Calculated properties

| Compound | Symmetry | System | Theory | Result | experimental value |
|---|---|---|---|---|---|
| SrCaTi2O6 | I-42m | +3% shear strain between [100] and [001] | rigid-ion Morse (force field) | strain energy Es 3.844 meV/atom; shear stress component 3.614 GPa | - |
| B₃N₂P | #38 | - | r²SCAN+rVV10 | average electron effective mass 0.27 m₀ | - |
| α-elemental iron | - | - | DFT-PBE | density of states within about 0.2 eV of the Fermi energy 0.958 states/eV per atom; mean magnitude of the group velocity on the Fermi surface 3.874 10⁵ m/s; spin polarization near EF 44.47 %; isotropic shear modulus μ (Hill approximation) 80.61 GPa; Hill-averaged Young's modulus 211.6 GPa; C11 271.6 GPa | shear modulus = 81.6 GPa (293 K, soft), Young's modulus = 211 GPa (ferrite (bcc), 293 K, dynamic technique), C11 = 237 GPa (α, bcc, single crystal, 298 K) |
| BaZnOSe | #6 | +1.5% biaxial strain in the (001) plane | DFT-PBE | directional harmonic mean hole mass ⟨1/mh*⟩⁻¹ 0.670 m₀; strain energy Es 1.903 meV/atom; average in-plane normal stress (+ tensile, − compressive) 0.854 GPa | - |
| MnCoOS | #8 | -2% uniaxial strain along [010] | PBE+D2 | computed band-gap energy 0.00 eV | - |
| Lu₂Se₃ (lutetium sesquiselenide) | #167 | - | DFT-PBEsol | directional harmonic mean hole mass ⟨1/mh*⟩⁻¹ 0.327 m₀ | - |
| ordered Hf₀.₂₅Ti₀.₇₅Si | #11 | P21/m order with 40% unlike pairs | DFT-PBE | computed band-gap energy 0.00 eV | - |
| Ta₄OsFe₂Ir | #166 | -3.6% uniaxial strain along [0001] | DFT-PBEsol | density of states within about 0.2 eV of the Fermi energy 0.816 states/eV per atom; spin polarization near EF 27.74 %; highest spin magnetic moment among all atomic sites 1.676 μB; strain energy Es 16.34 meV/atom; uniaxial tensile stress (negative in compression) -10.11 GPa | - |